First-principles data

## NiU$_{2}$C$_{3}$ (space group Pnma)
r²SCAN results
density: 12.52 g/cm³
energy above competing phases: 6 meV/atom
cohesive energy: 6.66 eV/atom
states at Fermi level: 0.24 per eV per atom

## Ru$_{2}$Sc$_{3}$Li (space group P4/mmm), neutral scandium-site vacancy (V$_{Sc}$), Sc-rich
r²SCAN results
defect formation energy: 3.2 eV

## Fe5Sn (space group P-3m1)
r²SCAN results
volume: 13 Å³ per atom

## ZnHgCa$_{2}$Se$_{4}$ (space group I$\bar{4}$2m)
DD-r²SCANH with spin-orbit coupling results
calculated band gap: 2.3 eV